Simulation summary

MnO2 (space group Fd-3m), neutral Mn vacancy, 24-atom cell, O-rich | HSE06 (remark: not the ground state; doubtful: it includes the strain energy of another functional's geometry) | formation energy: 6.3 eV
Ta3NbV2C6 (space group P3m1), neutral C vacancy (site 4 of 6), 48-atom cell, from the pure elements | HSE06 (remark: doubtful: it includes the strain energy of another functional's geometry) | formation energy: 0.0 eV